DFT results

Within r2SCAN ΔSCF on r2SCAN+rVV10 geometries, a surface Al atom (bonded to F and 3 O; 1.6 Å below the adsorbate-free surface's top heavy atom) beside intact adsorbed H2S on amorphous Al₂O₃ surface with F at an areal density of 7.2 atoms/nm² (0.90 nm⁻² coverage) (remark: its lab check passed, but had no case like this; one small patch, and a learned potential made the glass; the surface is metastable, as it has a lower form; a bond of the surface opens) is found to have an Al 2p3/2 relative binding energy (substrate line set to zero) of -0.14 eV, a ΔBE_initial(Al 2p3/2) vs. substrate peak of -0.59 eV and an Al 2p3/2 XPS shift due to final-state effects, measured from the substrate's own peak of 0.45 eV.

Within r2SCAN+rVV10, the reaction O-Zr(C5H5)(NMe2)2* + O3 → O-Zr(C5H5)(NMe2)(NMeCH2-OOOH)* (oxidant's insertion; following O-H* + ZrCp(NMe2)3 → O-Zr(C5H5)(NMe2)2* + HNMe2; the grafted Zr is bonded to one O of the surface) on SiO₂(101) surface (α-cristobalite) bearing 4.9 OH/nm² as single silanols (lateral cell area of 1.63 nm²) is found to have a d_C-O (new bond, final state) of 1.47 angstrom and a d_H-O (new bond, final state) of 0.97 angstrom.

Within CCSD(T)//ωB97X-D3(BJ), the OH⁻ + SO(OH) fragmentation channel in DEA to gaseous SO(OH)₂ (parent molecule: sulfurous acid) (remark: not checked against measurements) is found to have a thermochemical threshold at 0 K of 1.36 eV.

the ligand-exchange pathway from CuI + AlH₃ to CuH + AlH₂I in the gas phase was studied in PW6B95-D3(BJ)//ωB97X-D3(BJ) (remark: not checked against measurements), where its enthalpy change of the reaction at 298 K equals 13.4 kJ/mol.

Within r2SCAN+rVV10, the AbA BaB AcA BaB AbA polytype of 5-layer WSe₂ (sites labeled bottom to top, uppercase for anions and lowercase for cations) is found to have an a (fixed at the monolayer value) of 3.303 angstrom.

Within HSE06 on r2SCAN+rVV10 geometries, a free-standing (111) film of 3 cation layers cut from cubic (Fm-3m) ZrO2 (bare, held to its symmetry) (remark: not checked against measurements; keeps its phase only while its symmetry is held) is found to have a surface energy σ (mean of both faces) of 0.98 J m-2, an energy above the bulk monoclinic (P21/c) polymorph of 624.1 meV per cation and a vacuum-level difference ΔE_vac between the two sides (absolute value) of 0.00 eV.

Within r2SCAN meta-GGA, a free-standing 1.01 nm diameter [100] nanowire of TaAs (I41md) (16 atoms per repeat, as Ta8As8) (remark: not checked against measurements; partly reconstructed from the ideal cut) is found to have an excess energy with respect to bulk at 0 K of 0.772 eV atom⁻¹ and an effective surface energy γ_eff at 0 K (excess energy per nominal area) of 1.80 J m-2.

the reaction Al(acac)(CH3)2* → Al(acac)(CH3)* + CH3* on Al-terminated RuAl(100) (acac: acetylacetonate) was studied in harmonic transition-state theory on optB88-vdW//rev-vdW-DF2 (remark: the same calculation in rev-vdW-DF2 missed its lab check on barriers; no saddle, as the path falls straight to the products), where its log₁₀ of the forward rate constant kf (s⁻¹) at 200 °C equals 6.7, its log₁₀ of the forward rate constant kf (s⁻¹) at 300 °C equals 7.6, its log₁₀ of the forward rate constant kf (s⁻¹) at 400 °C equals 8.2, its log10 kb (s⁻¹ per site, unit coverages) at 300 °C equals 7.1 and its log10 of the reactive sticking probability at 300 °C equals 0.0.

MoCl5 adsorbed on a full inhibitor layer of 1-hexyne (bound by BuCCH → C6H9* + ½ H2; 5.9 per nm²), less one molecule per cell, on bare Mo(110) slab (1.54 nm² supercell, gas pressure 10 Pa) was studied in transition-state theory on r2SCAN+rVV10 (remark: not checked against measurements; it binds more strongly between the inhibitors; the adsorbed precursor is ionized, so this holds only at about one per cell; with estimated vibrations), where its log10(equilibrium coverage) of the molecularly adsorbed species at 400 °C, as a fraction of sites and with reactions neglected equals -3.3.

the surface reaction MoCl₄* + Si* → MoCl₃* + SiCl* on the Si-terminated (112) surface of tetragonal MoSi₂ was studied in RPBE//rev-vdW-DF2 (remark: this method puts whole depositions too far uphill; the surface itself rearranges), where its reaction energy E_rxn, non-interacting separate adsorbates equals -1.67 eV.

Within harmonic transition-state theory on r2SCAN+rVV10//rev-vdW-DF2, the reaction of adsorbed Si₃H₈ with adsorbed Cl to give adsorbed SiH₃SiH₂SiH₂ and adsorbed HCl on Ni-terminated δ-Ni₂Si(100), indexed with b < a < c (remark: the same calculation in rev-vdW-DF2 missed its lab check on barriers; an adsorbate has partly split; only an estimate, as no saddle converged) is found to have a lg(kf/s⁻¹) at 200 °C, site-normalised, unit coverages of -2.0, a lg(kf/s⁻¹) at 300 °C, site-normalised, unit coverages of 0.7, a lg(kf/s⁻¹) at 400 °C, site-normalised, unit coverages of 2.6 and a log10 kb (s⁻¹ per site, unit coverages) at 300 °C of 3.5.

Within HSE06 hybrid DFT, a nearest-neighbor F_O–Ti_Hf pair in monoclinic HfO₂ (most stable geometry for each charge state) (remark: the supercell may bias an open shell's anisotropy; not checked against measurements) is found to have a linear strain dependence of the formation energy under in-plane biaxial tension on (001), defect charge -1, Fermi level pinned at the valence band edge of -45 meV/% and a formation energy strain slope, uniaxial tension ∥ [100], q = -1, EF − E_VBM = 0 of -62 meV/%.